First-principles data

tetragonal Fe2ZrSi2 (I4/mmm) by PBE => density of electronic states g(E) within roughly 0.2 eV on either side of the Fermi level 0.796 states/eV per atom
monoclinic YScNb2O8 (P2) by HSE06 => calculated energy band gap 4.9 eV
cubic Hf3N4 (I-43d), neutral N interstitial, 28-atom cell by HSE03 => calculated widest band gap in the vicinity of the Fermi level 1.361 eV, calculated E_LUMO − E_HOMO 0.000 eV, total spin moment per cell 0.999 μ_B, maximum local spin moment 0.269 μ_B [observed: undoped Hf3N4 (cubic Th3P4 type, I-43d): band gap = 1.8 eV (nearly direct; spectroscopy combined with theory, soft X-ray spectroscopy)]
tetragonal calcium diazenide (CaN2) (I4/mmm), H_i[0], supercell size: 24 atoms by PBE+D4 => density of electronic states g(E) within roughly 0.4 eV on either side of the Fermi level 0.447 states/eV per atom
ScIn3Al2N6 (Cm), neutral N interstitial, 36-atom cell by PBEsol => maximum host-atom displacement Δr_max 0.501 Å
orthorhombic FeCoB(110) surface (Fmmm), film 5.3 angstroms in thickness by r2SCAN => density of electronic states g(E) within roughly 0.2 eV on either side of the Fermi level 0.562 states/eV per atom, near-EF spin polarization -42.37 %, maximum local spin moment 2.848 μ_B
orthorhombic In3PAsSb(100) surface (Imm2), film 10.9 angstroms in thickness by r2SCAN => average distance from each atom to its closest neighbor 2.627 Å, height difference between the highest and lowest nuclei in the film 9.658 Å, shortest interatomic contact 2.529 Å
GaSe (P63/mmc), (10-10) surface, 13.1 Å film by PBE => surface formation energy 0.3 J m-2